Computed values

zinc-blende gallium arsenide (space group F-43m, no. 216), (H_i–S_As) defect complex, charge 0, atom: As with 4 Ga at 2.42 to 2.46 Å, 2.9 Å from the defect by HSE06 ΔSCF on r2SCAN geometries (remark: such values missed their lab check; one k-point can split like atoms by about 0.3 eV) → As 3d core-level shift (CLS) referenced to the ideal bulk crystal -0.14 eV
Al2O3 film on the As-terminated In0.5Ga0.5As(001) substrate, As atom (bonded to 1 H at 1.51 Å, 1 As at 2.44 Å, 1 Ga at 2.50 Å and 1 In at 2.71 Å; bonded to the added H; 1.4 Å into the In0.5Ga0.5As from the interface) at a regular As-As bond with added 2 H (charge +2; 1.1 Å into the In0.5Ga0.5As from the interface) in a stack by PBEsol ΔSCF on HSE06 geometries (remark: atoms' shifts narrowly missed their lab check; one small model of the interface; the alloy is an ordered stand-in; atoms move off their sites) → change in the same atom's As 3d binding energy on introducing the defect 1.21 eV, As 3d binding-energy shift excluding final-state screening, vs. the same atom with no defect 1.02 eV, final-state contribution to the As 3d core-level shift relative to the same atom without the defect 0.19 eV
zinc-blende AlAs (space group F-43m), vacancy of Al next to interstitial H, charge -2, atom: As with 1 H at 1.51 Å and 3 Al at 2.46 Å, 1.5 Å from the defect by PBEsol ΔSCF on r2SCAN geometries (remark: such values missed their lab check; one k-point can split like atoms by about 0.3 eV) → As 3d core-level shift (CLS) referenced to the ideal bulk crystal -0.21 eV